Simulation summary

LaPuO₅ (space group C2/c) by r2SCAN+U => E_form -2.9 eV/atom